First-principles data

1. O2 adsorbate on a clean GaP(110) substrate, molecular adsorbate, areal density 0.80 nm⁻²: r2SCAN+rVV10 (remark: at best metastable, as a reacted form is lower in r2SCAN+rVV10) shortest bond from adsorbate O to surface Ga 1.97 Å, shortest bond from adsorbate O to surface P 1.67 Å, largest change in O-O bond length on adsorption 0.285 Å